{"formula": "Al4CuCo3", "sg": "P2/m, #10", "case": "(110) surface plane, film thickness 4.6 Å", "xc": "DFT-r2SCAN", "E_surf [J m-2]": 1.71}